When the asymmetric Σ3 [1-10] tilt grain boundary with (552)/(112) boundary planes in fcc Cu is calculated with r2SCAN (remark: this method missed its lab check), the interfacial energy of the grain boundary is 0.318 J/m^2 and the interfacial excess volume per unit area is 0.10 Å.
When a surface Ti atom (bonded to 5 N, and to Cl of the adsorbate; 0.1 Å below the adsorbate-free surface's top heavy atom; one of 3 alike) beside the adsorbed product of the step HfCl4 → HfCl3* + Cl* on clean (100) surface of TiN (coverage = 0.86/nm2) is calculated with PBEsol ΔSCF on r2SCAN+rVV10 geometries (remark: its lab check passed, but had no case like this; the program warned about the relaxation's electronic state; the product may have lower forms), the Ti 2p3/2 binding energy shift relative to the substrate peak is 0.00 eV.